Calculated properties

EtOH adsorbed on bare diamond(100), with symmetric dimers (2×1), undissociated, 0.99 molecules/nm² by r2SCAN+rVV10 (remark: a lower magnetic state wasn't used; at best metastable, as a reacted form is lower in r2SCAN+rVV10) → shortest non-bonded adsorbate H to surface C distance 2.18 angstrom